rev-vdW-DF2 predicts that SiCl3 surface species on a CoSi2(111) slab with silicon termination has a shortest Si–Co bond length between adsorbate and surface of 2.29 Å and a length of the Cl–Si bond in the adsorbed state of 2.10 Å.